DFT results

monoclinic ScNb2Mn9 [C2/m, No. 12] was studied in DFT (r2SCAN), where its magnetic moment equals 0.00 μB/atom.
Within r²SCAN+rVV10, Ag2PbOsCl8 [P2/m] is found to have a magnetic moment of 0.00 μB/atom.
Within r²SCAN+U, monoclinic Ca3EuV4O12 [Pm, No. 6] is found to have a magnetic moment of 0.32 μB/atom.
Within DFT (r2SCAN), orthorhombic Li2MnSiSe4 [Pmn2_1, No. 31] is found to have a magnetic moment of 0.00 μB/atom.
Mg2V3O8 [C2/m] was studied in r²SCAN+U, where its magnetic moment equals 0.00 μB/atom.
Within r²SCAN+U, Cu2InCrO4 [P-3m1] is found to have a magnetic moment of 0.38 μB/atom.
Within DFT (r2SCAN), V4As2N [Pbam] is found to have a magnetic moment of 0.09 μB/atom.
monoclinic NaNpP2O7 [C2, No. 5] was studied in DFT (r2SCAN), where its magnetic moment equals 0.36 μB/atom.
Within DFT (r2SCAN), cubic Zr6Co16Ge7 [Fm-3m, No. 225] is found to have a magnetic moment of 0.00 μB/atom.
Within DFT (r2SCAN), orthorhombic Cu2O(AsO4) [Pnnm, No. 58] is found to have a magnetic moment of 0.00 μB/atom.
Within DFT (r2SCAN), Ti3VIr [Pm-3m] is found to have a magnetic moment of 0.27 μB/atom.
tetragonal La3Ag [P4/mmm, No. 123] was studied in DFT (r2SCAN), where its magnetic moment equals 0.22 μB/atom.
triclinic Tl2PbPu3O12 [P-1, No. 2] was studied in r²SCAN+U, where its magnetic moment equals 0.11 μB/atom.
Within DFT (r2SCAN), rhombohedral RbNpF6 [R-3, No. 148] is found to have a magnetic moment of 0.25 μB/atom.
Within r²SCAN+U, monoclinic TlCeCr2O8 [C2/m, No. 12] is found to have a magnetic moment of 0.08 μB/atom.
Within DFT (r2SCAN), tetragonal MnPd7Sb2Te2 [I4/mmm, No. 139] is found to have a magnetic moment of 0.36 μB/atom.
Within r²SCAN+rVV10, monoclinic RbBiAuCl6 [C2, No. 5] is found to have a magnetic moment of 0.00 μB/atom.
tetragonal CoPdSn4 [P4/mmm, No. 123] was studied in DFT (r2SCAN), where its magnetic moment equals 0.00 μB/atom.
orthorhombic LaFeSi2 [Cmcm, No. 63] was studied in DFT (r2SCAN), where its magnetic moment equals 0.00 μB/atom.
Within r²SCAN+rVV10, orthorhombic Cs2Pd2RhS4 [Fmmm, No. 69] is found to have a magnetic moment of 0.11 μB/atom.
BaCaMoF7 [P21/c] was studied in r²SCAN+U, where its magnetic moment equals 0.30 μB/atom.
Within r²SCAN+rVV10, orthorhombic Ba6Ag2Ga [Fmmm, No. 69] is found to have a magnetic moment of 0.00 μB/atom.
orthorhombic Fe3Ni [Cmmm, No. 65] was studied in DFT (r2SCAN), where its magnetic moment equals 2.21 μB/atom.
CrRuRh2 [Pmm2] was studied in DFT (r2SCAN), where its magnetic moment equals 0.00 μB/atom.
orthorhombic UVN2 [Pnma, No. 62] was studied in DFT (r2SCAN), where its magnetic moment equals 0.00 μB/atom.
Within r²SCAN+U, tetragonal FeRhNbO6 [P4_2nm, No. 102] is found to have a magnetic moment of 0.00 μB/atom.
orthorhombic RbNiUSe3 [Cmcm, No. 63] was studied in r²SCAN+rVV10, where its magnetic moment equals 0.17 μB/atom.
Within DFT (r2SCAN), Ca3CuIrO6 [C2/c] is found to have a magnetic moment of 0.00 μB/atom.
Within r²SCAN+rVV10, Cs3Pu2Br7 [Cmmm] is found to have a magnetic moment of 1.00 μB/atom.
Within DFT (r2SCAN), orthorhombic Co3Ni2Rh [Fddd, No. 70] is found to have a magnetic moment of 1.34 μB/atom.
Within DFT (r2SCAN), monoclinic Na5RhO5 [C2/m, No. 12] is found to have a magnetic moment of 0.00 μB/atom.
Within DFT (r2SCAN), Zr3PdZn3 [Imm2] is found to have a magnetic moment of 0.19 μB/atom.